Within r2SCAN, SnSi3 (P-4m2, tetragonal) (biaxially strained by +1.5% in the (001) plane) is found to have an out-of-plane strain normal to (001) of -1.175 %.